First-principles data

α-cristobalite SiO2(101) with 4.9 single silanols per nm², band of the N-H stretch of hydrogen-bonded NH2 bonded to Mo (one mode per cell) at the reacting site after the step O-MoOCl3* + NH3 → O-MoOCl2(NH2)* + HCl (earlier: MoOCl4 binds at O-H and loses Cl as HCl), 1.6 nm² cell by rev-vdW-DF2 (remark: such values missed their lab check in r2SCAN+rVV10; the product may have lower forms) => harmonic frequency 3176 cm^-1
β-Si3N4(0001) functionalized with NH2 at 6.0/nm² and NH at 6.0/nm², band of the antisymmetric Si-N stretch of NH bonded to two Si (one mode per cell) at the reacting site after the step Mo(CO)6 → Mo(CO)5* + CO, in-plane cell area of 1.5 nm² by rev-vdW-DF2 (remark: such values missed their lab check in r2SCAN+rVV10; the product may have lower forms; less sure, as it couples to atoms that were held) => harmonic frequency 913 cm^-1